Simulation summary

monoclinic BeCdS2Te2Zn2 (#6) / PET-OMAD-S+D3(BJ) (machine-learned potential) / energy of mixing from Cd3BeS2Te2 and Zn3BeS2Te2 in the Pm structure: -2.081 meV/atom